Computed values

According to r2SCAN+U shifted to the HSE06 gap, FeIn(AsO4)2 (I-4m2) has a refractive index at long wavelengths of 1.98, an electronic permittivity of 3.90, a refractive index at 589 nm of 2.03, a birefringence at long wavelengths of 0.126, a birefringence at 589 nm of 0.133 and a Abbe number of 21. At the r2SCAN+U shifted to the HSE06 gap level, MgNiO2 (R-3m) shows a refractive index at long wavelengths of 1.89, an electronic permittivity of 3.57, a refractive index at 589 nm of 1.92, a birefringence at long wavelengths of 0.006, a birefringence at 589 nm of 0.009 and a Abbe number of 41. At the r2SCAN+U shifted to the HSE06 gap level, FePdSbO6 (P-31c) shows a refractive index at long wavelengths of 2.48, an electronic permittivity of 6.13, a refractive index at 589 nm of 2.66, a birefringence at long wavelengths of 0.151, a birefringence at 589 nm of 0.163 and a Abbe number of 9.3. At the r2SCAN+rVV10 shifted to the HSE06 gap level, Tl3YSc2Te6 (C2/m) shows a refractive index at long wavelengths of 3.13, an electronic permittivity of 9.80, a refractive index at 589 nm of 3.83, a birefringence at long wavelengths of 0.108, a birefringence at 589 nm of 0.037 and an onset of direct absorption at 1 per μm of 1.79 eV. According to r2SCAN shifted to the HSE06 gap, Ac3CmZr4O14 (R-3m) has a refractive index at long wavelengths of 2.01, an electronic permittivity of 4.05, a refractive index at 589 nm of 2.05, a birefringence at long wavelengths of 0.006, a birefringence at 589 nm of 0.007 and a Abbe number of 43. According to r2SCAN+rVV10 shifted to the HSE06 gap, Cs3NaMo2S8 (P-3m1) has a refractive index at long wavelengths of 2.29, an electronic permittivity of 5.22, a refractive index at 589 nm of 2.58, a birefringence at long wavelengths of 0.029, a birefringence at 589 nm of 0.017 and an onset of direct absorption at 1 per μm of 2.71 eV. According to r2SCAN shifted to the HSE06 gap, CdScNpO6 (P-31c) has a refractive index at long wavelengths of 2.18, an electronic permittivity of 4.74, a refractive index at 589 nm of 2.27, a birefringence at long wavelengths of 0.189, a birefringence at 589 nm of 0.209 and a Abbe number of 15. At the r2SCAN shifted to the HSE06 gap level, BaCuTe2O7 (Ama2) shows a refractive index at long wavelengths of 1.98, an electronic permittivity of 3.94, a refractive index at 589 nm of 2.04, a birefringence at long wavelengths of 0.165, a birefringence at 589 nm of 0.205 and a Abbe number of 25. According to r2SCAN shifted to the HSE06 gap, Ag2HgGeF8 (P2/m) has a refractive index at long wavelengths of 1.60, an electronic permittivity of 2.55, a refractive index at 589 nm of 1.62, a birefringence at long wavelengths of 0.111, a birefringence at 589 nm of 0.135 and a Abbe number of 25. At the r2SCAN+rVV10 shifted to the HSE06 gap level, C8H5F3N2O (P-1) shows a refractive index at long wavelengths of 1.76, an electronic permittivity of 3.11, a refractive index at 589 nm of 1.84, a birefringence at long wavelengths of 0.544, a birefringence at 589 nm of 0.676 and an onset of direct absorption at 1 per μm of 3.43 eV. According to r2SCAN+U shifted to the HSE06 gap, Bi11Co2O20 (P1) has a refractive index at long wavelengths of 2.36, an electronic permittivity of 5.55, a refractive index at 589 nm of 2.55, a birefringence at long wavelengths of 0.087, a birefringence at 589 nm of 0.181 and an onset of direct absorption at 1 per μm of 2.33 eV. At the r2SCAN shifted to the HSE06 gap level, BiCuO2 (R-3m) shows a refractive index at long wavelengths of 2.31, an electronic permittivity of 5.35, a refractive index at 589 nm of 2.44, a birefringence at long wavelengths of 0.159, a birefringence at 589 nm of 0.206 and an onset of direct absorption at 1 per μm of 3.01 eV. At the r2SCAN+rVV10 shifted to the HSE06 gap level, Cs2HgBr4 (Pnma) shows a refractive index at long wavelengths of 1.81, an electronic permittivity of 3.29, a refractive index at 589 nm of 1.87, a birefringence at long wavelengths of 0.048, a birefringence at 589 nm of 0.052 and a Abbe number of 18. According to r2SCAN+U shifted to the HSE06 gap, Li4CoMn3O8 (C2/m) has a refractive index at long wavelengths of 2.18, an electronic permittivity of 4.75, a refractive index at 589 nm of 2.34, a birefringence at long wavelengths of 0.182, a birefringence at 589 nm of 0.222 and an onset of direct absorption at 1 per μm of 2.29 eV. According to r2SCAN+rVV10 shifted to the HSE06 gap, TlPbSCl (P3m1) has a refractive index at long wavelengths of 2.62, an electronic permittivity of 6.84, a refractive index at 589 nm of 2.87, a birefringence at long wavelengths of 0.101, a birefringence at 589 nm of 0.063 and an onset of direct absorption at 1 per μm of 1.80 eV. According to r2SCAN+rVV10 shifted to the HSE06 gap, Dy(IO3)3·2H2O (P-1) has a refractive index at long wavelengths of 1.93, an electronic permittivity of 3.74, a refractive index at 589 nm of 1.98, a birefringence at long wavelengths of 0.057, a birefringence at 589 nm of 0.063 and a Abbe number of 31.